When an interstitial O<sub>2</sub> molecule in amorphous In-Ga-Zn oxide (In:Ga:Zn = 1:2:1) (mean over sites beside voids) is calculated with r²SCAN (remark: a learned potential made the glass; not checked against measurements, and a related check on crystals missed), the effective correlation energy U is 0.26 eV.
We ran r²SCAN + T-matrix and Boltzmann transport on a P substitutional on O in α-Al<sub>2</sub>O<sub>3</sub> (charge +5, P relaxed off the site, like an interstitial beside a vacancy, no free-carrier scattering, 1e20 defects/cm³) (remark: this method missed its lab check on dopants that give free carriers) and found that its average phonon-defect relaxation rate 1/τ at 2 THz, mass mismatch only is 0.022 ns⁻¹, its average phonon-defect relaxation rate 1/τ at 3 THz, mass mismatch only is 0.12 ns⁻¹, its average phonon-defect relaxation rate 1/τ at 4 THz, mass mismatch only is 0.41 ns⁻¹, its average phonon-defect relaxation rate 1/τ at 6 THz, mass mismatch only is 3.1 ns⁻¹, its average phonon-defect relaxation rate 1/τ at 8 THz, mass mismatch only is 11 ns⁻¹ and its average phonon-defect relaxation rate 1/τ at 12 THz, mass mismatch only is 26 ns⁻¹.
When the reaction SiN(CH3)2* + H* → HN(CH3)2* + Si* on Si-terminated TaSi2(10-12) is calculated with optB88-vdW//rev-vdW-DF2 (remark: the same calculation in rev-vdW-DF2 missed its lab check; the saddle is only one stage's, and another may be higher; DFT didn't follow the whole path), the E<sub>act</sub> vs. separately adsorbed reactants is 1.25 eV.
When gaseous VO(OiPr)2⁻ (triplet, anion of: diisopropoxooxovanadium) is calculated with ωB97X-D3(BJ), the vibrational zero-point energy is 5.388 eV.
When an interstitial Co atom in m-HfO<sub>2</sub> (charge +3, spin 1, about Ci symmetry, nucleus: Co with 4 O at 1.82 to 1.84 Å and 2 Hf at 2.59 Å, part of the defect and with the most spin) is calculated with DD-PBE0 on HSE06 geometries (remark: not checked against measurements), the e²Qq/h (⁵⁹Co) is -87.3 MHz.
When the gas-phase reaction Rh(EtCp)(chd) → Rh(cyclo[CH2CHCHCHCHCH]) + EtCpH (EtCpH: 1-ethylcyclopentadiene, chd: 1,3-cyclohexadiene) is calculated with optB88-vdW//PBE0-D3(BJ) (remark: not checked against measurements; a ground state's spin is unsure), the enthalpy of reaction at 298 K is 328.0 kJ/mol.
When the gas-phase dissociation InCl(NMe3)⁺ → In(NMe3)⁺ + Cl is calculated with ωB97M-V//ωB97X-D3(BJ) (remark: not checked against measurements), the 0 K dissociation energy is 1.59 eV.
When Ta at a Σ3(110) twist GB in bcc Mo (one solute atom per 0.84 nm²) is calculated with PBEsol (remark: only its sign in r2SCAN was checked against measurements), the free-surface minus interface segregation energy per solute atom (Rice-Wang, negative = embrittling), with the most stable site on either fracture surface is -0.08 eV.